HfZr3Mn4Rh4Ge4 (P-43m); SevenNet-l3i5 (machine-learned potential); V/N: 15 A^3/atom
SrNiSi2 (P21/m); r2SCAN meta-GGA; V/N: 18 A^3/atom